At the r²SCAN+rVV10 level, O₁₇Pb₁₅Ti (#25) shows an incompressibility of 39 GPa.

At the r²SCAN+rVV10 level, CrCuPbS₃ (#63) shows a shear modulus μ of 38 GPa and an elastic modulus (E) of 97 GPa.

According to r²SCAN+rVV10, PbTe₃Tl₂ (#164) has a cell volume per atom of 32.9 A^3/atom.

According to r²SCAN, β-B₂HfO₅ (temperature: 300) has a lattice thermal conductivity along the most conductive direction at 300 K (BTE, r2SCAN) of 15.79 W/(m K), an isotopically pure average lattice thermal conductivity at 300 K (r2SCAN, BTE) of 13.27 W/(m K), a τ_4ph⁻¹/τ_tot⁻¹ for heat-carrying modes (r2SCAN-BTE, T = 300 K) of 2.3 %, a Λ_50 at 300 K (phonon BTE, r2SCAN) of 133.4 nm, a r2SCAN-BTE κ_l ∥ a at 300 K of 14.00 W/(m K) and a lattice thermal conductivity along the b axis at 300 K (BTE, r2SCAN) of 11.83 W/(m K).